Computed values

RbNa4I5 [C2/m], (010) surface, 9.3 Å film by r²SCAN → conduction band minimum below the vacuum level 1.8 eV
tetragonal Pt (platinum) [I4/mmm], Y_Pt, 1 in every 36 substituted by r²SCAN → DOS near EF (about ±0.4 eV) 1.333 states/eV per atom